Task: estimate the PW91 result for P-site Si in Mg₂SnPCl₃ (P4/mmm) (on 1 of 4 sublattice sites).
Answer: density of states within about 0.4 eV of the Fermi energy 0.093 states/eV per atom